DFT results

Within WC, monoclinic CoPt4Al7 (P2/m) (4 GPa) is found to have a density of states N(E) averaged over approximately EF ± 0.4 eV of 0.443 states/eV per atom.
Within LAK, tetragonal BaPbRu2O6 (P4/nbm) is found to have a density of states N(E) averaged over approximately EF ± 0.4 eV of 0.296 states/eV per atom, a spin polarization P close to the Fermi level of -65.82 % and a maximum local spin moment of 1.420 Bohr magnetons.
monoclinic Sn3GeSi3 (Cm) was studied in LDA+SOC, where its density of states N(E) averaged over approximately EF ± 0.4 eV equals 0.090 states/eV per atom.
monoclinic Au2Ag3In5Bi2 (Cm) (lattice parameters set to Au2Ag3In5Sn2 values) was studied in DFT (PBEsol), where its density of states N(E) averaged over approximately EF ± 0.4 eV equals 0.377 states/eV per atom.
Within DFT-LDA, omega-Ti is found to have a density of states N(E) averaged over approximately EF ± 0.4 eV of 1.153 states/eV per atom.
TiCr2 (P63/mmc) (on the lattice of HfCr2) was studied in SCAN, where its density of states N(E) averaged over approximately EF ± 0.4 eV equals 0.830 states/eV per atom.
monoclinic HfZr5N6 (C2/m) (+2% isotropic strain within the (100) plane) was studied in AM05, where its density of states N(E) averaged over approximately EF ± 0.4 eV equals 0.313 states/eV per atom.
tetragonal CuMnSb (I-4m2) (+2.25% isotropic strain within the (110) plane) was studied in DFT (PBE), where its density of states N(E) averaged over approximately EF ± 0.4 eV equals 0.397 states/eV per atom and its maximum local spin moment equals 3.865 Bohr magnetons. In the lab, unstrained CuMnSb (cubic, F-43m) shows an ordered moment of 3.9 μB (for Mn, 4.2 K).